crystal  symmetry  functional  largest lasting moment of a d shell in the paramagnet [μB]  largest instantaneous moment of a d shell [μB]
YFePd6  P4/mmm, tetragonal  PBEsol+DMFT  3.024  3.125